* Mn2Fe2Co3 (Imm2): DFT (PBEsol) (remark: doubtful) heat of formation 0.03 eV per atom